Task: estimate the PBEsol on HSE06 geometries result for Pd(Ti) in tetragonal SrTiO3 (charge -2, spin 1, about Ci symmetry, nucleus: Pd with 6 O at 2.12 Å, part of the defect and with the most spin) (remark: transition-metal guests' couplings missed their lab check; some of the distortion may be the host's own; the orbital term is left out, and may be large).
Answer: b(¹⁰⁵Pd) [A∥ = a + 2b] -1.14 MHz

Task: estimate the DD-PBE0 on HSE06 geometries result for Pd(Sn) in rutile SnO2 (charge -1, spin 1/2, about C2h symmetry, nucleus: Pd with 6 O at 2.03 to 2.19 Å, part of the defect and with the most spin) (remark: transition-metal guests' couplings missed their lab check; the orbital term is left out, and may be large).
Answer: b(¹⁰⁵Pd) [A∥ = a + 2b] -39.8 MHz

Q: What does HSE give for Pd(Hf) in monoclinic HfO2 (charge -1, spin 1/2, about C1 symmetry, nucleus: Pd with 6 O at 1.97 to 2.24 Å, part of the defect and with the most spin) (remark: transition-metal guests' couplings missed their lab check; the orbital term is left out, and may be large)?
A: The b(¹⁰⁵Pd) [A∥ = a + 2b] is -38.3 MHz.